Calculations on Na_i in carbon (No. 227) (q = -1) with DFT-HSE06 (remark: from a small supercell, whose images affect the defect strongly) yield an on-site force constant of Na along the softest direction of 32.8 eV/Å², a middle eigenvalue of the on-site force-constant matrix of Na of 39.0 eV/Å² and an on-site force constant of Na along the stiffest direction of 79.7 eV/Å².